Formula & System & Method & Remark & ¹⁷O quadrupolar coupling constant C_Q [MHz] \\
\hline
amorphous InGaZnO4 of low density (4.75 g/cm³) & O atom (bonded to 1 In, 1 Ga and 1 Zn; 2.64 Å from the defect) at an O vacancy (charge 0; the missing O was bonded to 2 In, 1 Ga and 1 Zn; nearest metals Ga at 2.0 Å, Zn at 2.5 Å, In at 2.6 Å, In at 2.9 Å and Zn at 3.3 Å) & LAK on r²SCAN geometries & such values missed their lab check; a learned potential made the glass & 4.87 \\